DFT results

PBEsol+DMFT gives NiBi2O6(001) surface (P4_2/mnm) (14.7 Å film) a largest local d moment surviving at long times in the paramagnet of 1.566 μB, a maximum short-time (τ = 0) d-shell moment of 1.716 μB and a quasiparticle mass renormalization of 1.241.
DFT-LDA gives Pb2CdSnSe4(11-20) surface (R3m) (6.3 Å film) a VBM depth below vacuum of 4.92 eV.
PET-MAD-S 1.6 (machine-learned potential) predicts that Sn_{Sb} in A15 Ti3Sb (1 in 8) has an energy of substitution of 0.62 eV.
PBEsol+D3(BJ) predicts that neutral V_{Br} in Li2ClBr (P-4m2) (32-atom cell) has a total magnetization of the cell of 1 μB and a maximum local spin moment of 0.211 μB.
TM predicts that Ni2AuGa(100) surface (Pmma) (8.9 Å film) has an electronic density of states near the Fermi level (within about 0.2 eV) of 0.621 states/eV per atom.
GGA-PBEsol predicts that Ti3TaSn2(10-10) surface (P-3m1) (8.1 Å film) has a surface energy γ of 1.88 J/m^2.
PBEsol+DMFT gives manganese(II) nitride (Mn3N2) (I4/mmm) a largest local d moment surviving at long times in the paramagnet of 2.869 μB and a maximum short-time (τ = 0) d-shell moment of 3.233 μB.
r²SCAN predicts that the (001) surface of V2Ni13 (P-1) (12.3 Å film) has an electronic density of states near the Fermi level (within about 0.2 eV) of 1.317 states/eV per atom.